formula; space group; functional; result
Y3Au4Ge2Si2; Immm; r²SCAN; "unscreened plasma frequency 2.84 eV; √⟨v_F²⟩ 5.99 ×10⁵ m/s; product of resistivity and mean free path 40.1 ×10⁻¹⁶ Ω m²; ħω_p,min 2.12 eV; Drude plasma energy (maximum over directions) 3.88 eV; resistivity × MFP along the best axis 24.1 ×10⁻¹⁶ Ω m²"
TbCuPb; P63mc; r²SCAN; "unscreened plasma frequency 1.98 eV; √⟨v_F²⟩ 5.28 ×10⁵ m/s; product of resistivity and mean free path 75.4 ×10⁻¹⁶ Ω m²; ħω_p,min 1.33 eV; Drude plasma energy (maximum over directions) 2.23 eV; resistivity × MFP along the best axis 61.9 ×10⁻¹⁶ Ω m²"
In1 Ir2 Ti2; P4/mbm; r²SCAN; "unscreened plasma frequency 3.74 eV; √⟨v_F²⟩ 3.58 ×10⁵ m/s; product of resistivity and mean free path 13.7 ×10⁻¹⁶ Ω m²; ħω_p,min 3.20 eV; Drude plasma energy (maximum over directions) 3.98 eV; resistivity × MFP along the best axis 12.5 ×10⁻¹⁶ Ω m²"
TaMoPt2; I4/mmm; r²SCAN; "unscreened plasma frequency 5.04 eV; √⟨v_F²⟩ 4.65 ×10⁵ m/s; product of resistivity and mean free path 10.8 ×10⁻¹⁶ Ω m²; ħω_p,min 5.00 eV; Drude plasma energy (maximum over directions) 5.11 eV; resistivity × MFP along the best axis 10.3 ×10⁻¹⁶ Ω m²"
Fe1 Hf1 O6 Sr2; P4/mmm; r2SCAN+U; "unscreened plasma frequency 2.13 eV; √⟨v_F²⟩ 5.80 ×10⁵ m/s; product of resistivity and mean free path 63.6 ×10⁻¹⁶ Ω m²; ħω_p,min 1.65 eV; Drude plasma energy (maximum over directions) 2.34 eV; resistivity × MFP along the best axis 53.6 ×10⁻¹⁶ Ω m²"
La2IrPdC; P4/mmm; r²SCAN; "unscreened plasma frequency 4.45 eV; √⟨v_F²⟩ 6.48 ×10⁵ m/s; product of resistivity and mean free path 16.5 ×10⁻¹⁶ Ω m²; ħω_p,min 3.58 eV; Drude plasma energy (maximum over directions) 5.82 eV; resistivity × MFP along the best axis 10.6 ×10⁻¹⁶ Ω m²"
Sn2 Sr2 Zn1; C2/m; r²SCAN; "unscreened plasma frequency 1.33 eV; √⟨v_F²⟩ 4.65 ×10⁵ m/s; product of resistivity and mean free path 139 ×10⁻¹⁶ Ω m²; ħω_p,min 1.02 eV; Drude plasma energy (maximum over directions) 1.72 eV; resistivity × MFP along the best axis 87.0 ×10⁻¹⁶ Ω m²"
Ag1 Au2 Ge1 Se4; I222; r2SCAN+rVV10; "unscreened plasma frequency 1.63 eV; √⟨v_F²⟩ 1.85 ×10⁵ m/s; product of resistivity and mean free path 36.4 ×10⁻¹⁶ Ω m²; ħω_p,min 1.58 eV; Drude plasma energy (maximum over directions) 1.68 eV; resistivity × MFP along the best axis 32.9 ×10⁻¹⁶ Ω m²"
Co1 Cr4 Te8; P-3m1; r²SCAN; "unscreened plasma frequency 2.01 eV; √⟨v_F²⟩ 3.52 ×10⁵ m/s; product of resistivity and mean free path 45.5 ×10⁻¹⁶ Ω m²; ħω_p,min 1.78 eV; Drude plasma energy (maximum over directions) 2.11 eV; resistivity × MFP along the best axis 41.6 ×10⁻¹⁶ Ω m²"
Au4 Mg1 Pd1; C2/m; r²SCAN; "unscreened plasma frequency 6.55 eV; √⟨v_F²⟩ 9.88 ×10⁵ m/s; product of resistivity and mean free path 11.6 ×10⁻¹⁶ Ω m²; ħω_p,min 6.45 eV; Drude plasma energy (maximum over directions) 6.70 eV; resistivity × MFP along the best axis 10.9 ×10⁻¹⁶ Ω m²"
In1 Se6 Ti3; R-3; r2SCAN+rVV10; "unscreened plasma frequency 2.16 eV; √⟨v_F²⟩ 3.35 ×10⁵ m/s; product of resistivity and mean free path 36.8 ×10⁻¹⁶ Ω m²; ħω_p,min 0.81 eV; Drude plasma energy (maximum over directions) 2.59 eV; resistivity × MFP along the best axis 25.9 ×10⁻¹⁶ Ω m²"
Co9 Nd1 Si2; I4_1/amd; r²SCAN; "unscreened plasma frequency 2.30 eV; √⟨v_F²⟩ 1.85 ×10⁵ m/s; product of resistivity and mean free path 22.3 ×10⁻¹⁶ Ω m²; ħω_p,min 2.24 eV; Drude plasma energy (maximum over directions) 2.33 eV; resistivity × MFP along the best axis 21.8 ×10⁻¹⁶ Ω m²"
S4 Y3; I4/mmm; r²SCAN; "unscreened plasma frequency 3.69 eV; √⟨v_F²⟩ 7.28 ×10⁵ m/s; product of resistivity and mean free path 26.8 ×10⁻¹⁶ Ω m²; ħω_p,min 3.01 eV; Drude plasma energy (maximum over directions) 3.98 eV; resistivity × MFP along the best axis 24.0 ×10⁻¹⁶ Ω m²"
In1 Sb1 Ti4; C2/m; r²SCAN; "unscreened plasma frequency 2.39 eV; √⟨v_F²⟩ 2.18 ×10⁵ m/s; product of resistivity and mean free path 21.4 ×10⁻¹⁶ Ω m²; ħω_p,min 1.89 eV; Drude plasma energy (maximum over directions) 3.03 eV; resistivity × MFP along the best axis 14.9 ×10⁻¹⁶ Ω m²"
Al1 Au3 Ga1; Pmmn; r²SCAN; "unscreened plasma frequency 6.31 eV; √⟨v_F²⟩ 10.7 ×10⁵ m/s; product of resistivity and mean free path 13.8 ×10⁻¹⁶ Ω m²; ħω_p,min 5.48 eV; Drude plasma energy (maximum over directions) 7.22 eV; resistivity × MFP along the best axis 11.2 ×10⁻¹⁶ Ω m²"
Cu1 Ga1 Zn6; P4/mmm; r²SCAN; "unscreened plasma frequency 9.60 eV; √⟨v_F²⟩ 13.1 ×10⁵ m/s; product of resistivity and mean free path 7.39 ×10⁻¹⁶ Ω m²; ħω_p,min 9.05 eV; Drude plasma energy (maximum over directions) 9.85 eV; resistivity × MFP along the best axis 7.02 ×10⁻¹⁶ Ω m²"
Ir6 Sc1 W1; P4/mmm; r²SCAN; "unscreened plasma frequency 4.96 eV; √⟨v_F²⟩ 5.54 ×10⁵ m/s; product of resistivity and mean free path 11.9 ×10⁻¹⁶ Ω m²; ħω_p,min 4.75 eV; Drude plasma energy (maximum over directions) 5.06 eV; resistivity × MFP along the best axis 11.7 ×10⁻¹⁶ Ω m²"
Ga1 Ir4 Si3 Y2; P-4m2; r²SCAN; "unscreened plasma frequency 3.93 eV; √⟨v_F²⟩ 4.37 ×10⁵ m/s; product of resistivity and mean free path 15.2 ×10⁻¹⁶ Ω m²; ħω_p,min 2.85 eV; Drude plasma energy (maximum over directions) 4.38 eV; resistivity × MFP along the best axis 13.0 ×10⁻¹⁶ Ω m²"
Mn2AsTe; P-6m2; r²SCAN; "unscreened plasma frequency 2.28 eV; √⟨v_F²⟩ 3.25 ×10⁵ m/s; product of resistivity and mean free path 33.8 ×10⁻¹⁶ Ω m²; ħω_p,min 1.91 eV; Drude plasma energy (maximum over directions) 2.90 eV; resistivity × MFP along the best axis 22.7 ×10⁻¹⁶ Ω m²"
Mg1 P1 Tl1; R-3m; r2SCAN+rVV10; "unscreened plasma frequency 1.01 eV; √⟨v_F²⟩ 3.88 ×10⁵ m/s; product of resistivity and mean free path 200 ×10⁻¹⁶ Ω m²; ħω_p,min 0.84 eV; Drude plasma energy (maximum over directions) 1.29 eV; resistivity × MFP along the best axis 131 ×10⁻¹⁶ Ω m²"
Hg1 Pb2 Tl2; I4/mmm; r²SCAN; "unscreened plasma frequency 6.73 eV; √⟨v_F²⟩ 11.4 ×10⁵ m/s; product of resistivity and mean free path 13.2 ×10⁻¹⁶ Ω m²; ħω_p,min 6.56 eV; Drude plasma energy (maximum over directions) 6.82 eV; resistivity × MFP along the best axis 12.6 ×10⁻¹⁶ Ω m²"
Ir1 Pd3 Te8; C2/m; r2SCAN+rVV10; "unscreened plasma frequency 3.56 eV; √⟨v_F²⟩ 6.25 ×10⁵ m/s; product of resistivity and mean free path 27.0 ×10⁻¹⁶ Ω m²; ħω_p,min 2.94 eV; Drude plasma energy (maximum over directions) 4.02 eV; resistivity × MFP along the best axis 22.7 ×10⁻¹⁶ Ω m²"
CaMnB4; Cmmm; r²SCAN; "unscreened plasma frequency 1.55 eV; √⟨v_F²⟩ 2.66 ×10⁵ m/s; product of resistivity and mean free path 60.2 ×10⁻¹⁶ Ω m²; ħω_p,min 1.40 eV; Drude plasma energy (maximum over directions) 1.67 eV; resistivity × MFP along the best axis 51.9 ×10⁻¹⁶ Ω m²"
O3 Sr1 Ta1; Imma; r²SCAN; "unscreened plasma frequency 5.01 eV; √⟨v_F²⟩ 7.47 ×10⁵ m/s; product of resistivity and mean free path 14.6 ×10⁻¹⁶ Ω m²; ħω_p,min 4.99 eV; Drude plasma energy (maximum over directions) 5.04 eV; resistivity × MFP along the best axis 14.5 ×10⁻¹⁶ Ω m²"
B6 Ni3 Tm2; Cmmm; r²SCAN; "unscreened plasma frequency 3.36 eV; √⟨v_F²⟩ 3.67 ×10⁵ m/s; product of resistivity and mean free path 17.9 ×10⁻¹⁶ Ω m²; ħω_p,min 2.76 eV; Drude plasma energy (maximum over directions) 3.69 eV; resistivity × MFP along the best axis 15.2 ×10⁻¹⁶ Ω m²"
BC8 elemental silicon; -; r²SCAN; "unscreened plasma frequency 0.61 eV; √⟨v_F²⟩ 2.53 ×10⁵ m/s; product of resistivity and mean free path 361 ×10⁻¹⁶ Ω m²"
Y5Co2; C2/c; r²SCAN; "unscreened plasma frequency 1.25 eV; √⟨v_F²⟩ 1.28 ×10⁵ m/s; product of resistivity and mean free path 44.0 ×10⁻¹⁶ Ω m²; ħω_p,min 1.16 eV; Drude plasma energy (maximum over directions) 1.33 eV; resistivity × MFP along the best axis 40.9 ×10⁻¹⁶ Ω m²"
Cu2 Sc1 Se3; C2/m; r²SCAN; "unscreened plasma frequency 2.23 eV; √⟨v_F²⟩ 2.87 ×10⁵ m/s; product of resistivity and mean free path 29.4 ×10⁻¹⁶ Ω m²; ħω_p,min 1.55 eV; Drude plasma energy (maximum over directions) 3.08 eV; resistivity × MFP along the best axis 15.6 ×10⁻¹⁶ Ω m²"
Ag1 Au2 Cd4; R-3m; r²SCAN; "unscreened plasma frequency 7.07 eV; √⟨v_F²⟩ 11.5 ×10⁵ m/s; product of resistivity and mean free path 12.0 ×10⁻¹⁶ Ω m²; ħω_p,min 6.09 eV; Drude plasma energy (maximum over directions) 7.51 eV; resistivity × MFP along the best axis 11.0 ×10⁻¹⁶ Ω m²"
Ir1 Ni2 Sc3 Sn3; P-62m; r²SCAN; "unscreened plasma frequency 3.14 eV; √⟨v_F²⟩ 4.08 ×10⁵ m/s; product of resistivity and mean free path 21.4 ×10⁻¹⁶ Ω m²; ħω_p,min 1.68 eV; Drude plasma energy (maximum over directions) 4.88 eV; resistivity × MFP along the best axis 9.58 ×10⁻¹⁶ Ω m²"
Au3 Mg9 Y1; C2/m; r²SCAN; "unscreened plasma frequency 4.60 eV; √⟨v_F²⟩ 5.86 ×10⁵ m/s; product of resistivity and mean free path 14.9 ×10⁻¹⁶ Ω m²; ħω_p,min 4.40 eV; Drude plasma energy (maximum over directions) 4.87 eV; resistivity × MFP along the best axis 13.7 ×10⁻¹⁶ Ω m²"
RbCr5Te8; C2/m; r2SCAN+rVV10; "unscreened plasma frequency 0.95 eV; √⟨v_F²⟩ 1.95 ×10⁵ m/s; product of resistivity and mean free path 116 ×10⁻¹⁶ Ω m²; ħω_p,min 0.66 eV; Drude plasma energy (maximum over directions) 1.14 eV; resistivity × MFP along the best axis 85.2 ×10⁻¹⁶ Ω m²"